r2SCAN predicts that quartz-type BPO4 has a highest principal lattice thermal conductivity (LTC) at 300 K from an r2SCAN phonon BTE calculation of 21.67 W m-1 K-1.